DFT results

crystal  space group  theory  result
Gd3YSbAs3  Pm-3m, no. 221  r2SCAN  calculated energy gap 0.00 eV
NaLiBa2H6  P4/mmm  r2SCAN  formation energy per atom -0.54 eV atom⁻¹
KCdP  P-6m2, no. 187  HSE06  calculated energy gap 0.86 eV
P2Br4  P-1  HSE06  calculated energy gap 2.99 eV